Crystal	Space group	Theory	Wavenumber ν̃ of the most intense IR line [cm⁻¹]	Absolute infrared intensity of the most intense band [km/mol]	IR intensity summed over all modes [km/mol]	Highest polar LO phonon frequency [cm⁻¹]
K2NaGaAs2	Ibam, #72	r2SCAN+rVV10 and r2SCAN	181	470	1083	233
Mg2Sn2As3P	C2, #5	r2SCAN+rVV10 and r2SCAN	339	368	2297	360
Rb3Mo2Br9	P63/mmc, #194	r2SCAN+U+rVV10 and HSE06	248	346	839	260
CaRuF6	R-3, #148	r2SCAN and HSE06	549	1234	2626	677
KDyP4O12	C2/c, #15	r²SCAN	987	2023	12830	1357
CsVO2(SeO3)	P21, #4	r²SCAN	672	532	4997	995
RbVBr3	P63/mmc, #194	r2SCAN+U+rVV10 and HSE06	212	120	316	261
GeV3O9	Cc, #9	r2SCAN+U and HSE06	853	3008	18039	1020